Calculated properties

Task: estimate the B3LYP-D4/C-PCM with no outer waters result for the aqueous [Fe(C2H3O2)3(H2O)3] complex (octahedral, sextet, ligand bound by 3 carboxyl O; ligand, in any protonation state: acetate).
Answer: O-H bond length of the most positive H 0.972 Å, zero-point energy 596.0 kJ/mol and coordination number of Fe 6